With RPBE//rev-vdW-DF2, we obtain for Si2H6* dissociation to SiH3SiH2* and H* on the Ni/Si-terminated NiSi(111) surface with 2.6 preadsorbed Si atoms per nm² (supercell area of 1.16 nm²) a reverse activation barrier from the separately adsorbed products of 1.30 eV and an apparent activation energy relative to the gas-phase reactant of 0.73 eV.

With HSE06 hybrid DFT, we obtain for an Al interstitial defect in zinc-blende carborundum (in the q = +3 charge state) a separation between the aluminum atom and each of its 4 nearest carbon atoms of 1.88 angstrom, a longitudinal force constant ΦL(Al–C) for the 4 C atoms nearest to Al of 12.6 eV/Å², a separation between the aluminum atom and each of its 6 nearest silicon atoms of 2.36 angstrom and a longitudinal force constant ΦL(Al–Si) for the 6 Si atoms nearest to Al of 9.9 eV/Å².

With DFT (PBEsol), we obtain for anatase TiO2 with 2 Al for Ti and 1 O vacancy in 8 formula units (lowest arrangement found, (101) film at -2% biaxial strain, space group P-1, the ideal anatase cell's axes) (remark: not checked against measurements; the anatase cell is partly reconstructed; functionals give different space groups; for one orientation of the dopants) an a-axis lattice constant of 3.431 angstrom, a b-axis length of 3.573 angstrom, a c-axis lattice constant of 10.399 angstrom, a V/Z of 31.09 Å^3 and a max. cell-angle deviation from 90° of 12.4 deg.

Calculations on an isolated pair of neutral Ne and Os atoms (lowest electronic state found, relative to the separate atoms) with scalar-relativistic MP2 (remark: not checked against measurements; lacks spin-orbit coupling, which matters here) yield an interatomic potential energy U(r) at r = 2.6 Å of 0.255 eV, an interatomic potential energy U(r) at r = 2.8 Å of 0.136 eV and an interatomic potential energy U(r) at r = 3 Å of 0.067 eV.

With r²SCAN+rVV10, we obtain for the etch step (*O)2SiF2 + H2(g) → (*O)SiHF2 + *OH (H2 breaking the Si-O back bond; once the site has reacted with 1 HF) on hydroxylated α-cristobalite SiO2(101) (4.9 OH/nm², single silanols) (cell area 1.63 nm²) a final-state length of the newly formed Si–H bond of 1.45 angstrom and a final-state length of the newly formed O–H bond of 0.96 angstrom.

Calculations on the reaction Al(CH3CH(CH2)CH3)Br* → AlBr* + CH3CH(CH2)CH3* on Al-terminated Al3Ti(110) with RPBE//rev-vdW-DF2 yield an activation energy (Ea) relative to the adsorbed reactant state of 0.49 eV.

With RPBE//r²SCAN+rVV10, we obtain for the reaction Si-H* + Ti(NMe2)4 → Si-Ti(NMe2)3* + HNMe2 (ligand exchange on a hydrogen-ended surface) on H-covered Si(100)-(2×1) at 1 ML (one H per dimer atom) (1.18 nm² supercell) (remark: not checked against measurements; a lower path may exist) an activation barrier relative to the adsorbed state of 0.71 eV, a transition-state energy relative to the separated reactants of 1.22 eV, an energy barrier of the reverse surface reaction, from adsorbed products of -0.29 eV and an overall activation energy, largest rise from any state to a later one, with desorption included of 1.50 eV.

Calculations on AlCl3 adsorbed on bare NiO(100) (coverage 0.73 per nm², intact) with r²SCAN+rVV10 (remark: no Hubbard U) yield a shortest bond length between an Cl atom of the adsorbate and an Ni atom of the surface of 2.45 angstrom, a shortest bond length between an Al atom of the adsorbate and an O atom of the surface of 1.78 angstrom and a largest adsorption-induced change in Al-Cl bond length of 0.091 angstrom.

With PBE0-D3(BJ)//ωB97X-D3(BJ), we obtain for ion-pair production in the gas phase (e + SiHBrI2 → SiHBrI⁺ + I⁻ + e) (remark: not checked against measurements) a thermochemical reaction threshold ΔE(0 K) of 7.59 eV.

With PBEsol + Boltzmann transport with a constant relaxation time, we obtain for PtSbSe (space group P213, cubic) (r2SCAN lattice parameters and atomic positions) (remark: the same calculation in r2SCAN missed its lab check on Hall coefficients for a constant mean free path; the mean Hall coefficient's sign depends on the scattering that is assumed) a low-field Hall coefficient R0 at T = 295 K of -4.63 ×10⁻¹⁰ m³/C.

Calculations on an unsupported (100) film with a thickness of 0.72 nm, made of Cu (copper) (space group Fm-3m, cubic) (4-atomic-layer slab, ordered Cl adsorption on the top side at a coverage of 7.8 × 10¹⁴ atoms/cm²) with PBEsol on rescaled r²SCAN geometries (remark: not checked against measurements) yield an energy of adsorption per chlorine atom from 1/2 Cl2, negative when bound, neglecting zero-point vibrations of -2.11 eV.

With DFT (PBEsol), we obtain for wurtzite GaN with 33.3% Lu on the cation sublattice (film orientation (0001), -3% biaxial strain, Ga32Lu16N48 simulation cell, one quasi-random structure) (remark: not checked against measurements) an ε⊥^S (static, E ⊥ c) of 10.65 and a c-axis static dielectric constant, strain-clamped of 12.21.

With LAK on r²SCAN geometries, we obtain for an O atom (bonded to 1 In, 1 Ga and 2 Zn at 1.84 to 2.31 Å) in a-In–Ga–Zn–O with cation ratio In:Ga:Zn = 4:1:1 (quenched structure 1, no defects) (remark: such values missed their lab check; a learned potential made the glass) a C_Q(¹⁷O) of 3.42 MHz.

With PBEsol on HSE06 geometries, we obtain for a Si monovacancy neighboring C at the Si position in beta-trisilicon tetranitride (charge 0, spin 1, about C1 symmetry, nucleus: N with 2 Si at 1.70 to 1.72 Å, with the most spin) (remark: the ground state is unsure) a ¹⁴N isotropic hyperfine coupling constant of 15.4 MHz, a ¹⁴N anisotropic hyperfine constant b (A∥ = a + 2b) of 13.2 MHz, a ¹⁴N quadrupole coupling constant e²qQ/h of 2.67 MHz and an atomic spin population (Voronoi partitioning) of 0.578 electrons.

With r²SCAN + SOC + a Boltzmann size-effect model, we obtain for beta-MgPd3 (orientation-averaged, single crystal, diffuse surface scattering (p = 0)) (remark: not checked against measurements; its bulk resistivity comes from a calculation that missed its lab check) a 295 K resistivity of a square nanowire, 5 nm × 5 nm cross-section of 28.5 uOhm cm, a 295 K resistivity of a square nanowire, 10 nm × 10 nm cross-section of 19.1 uOhm cm, a 295 K resistivity of a square nanowire, 20 nm × 20 nm cross-section of 14.1 uOhm cm and a 295 K resistivity of a square nanowire, 50 nm × 50 nm cross-section of 10.9 uOhm cm.

Calculations on an O atom (bonded to N, and to Ti of the surface) of intact adsorbed NO on (111) face of TiN with a full O adlayer, one-third H-capped, occupying the positions of the missing next N layer (coverage = 1.08/nm2) with PBEsol ΔSCF on r²SCAN+rVV10 geometries (remark: its lab check passed, but had no case like this; an idealized termination; a bond of the surface opens) yield an O 1s BE (vs. EF, one-point calibration to experiment) of 531.00 eV.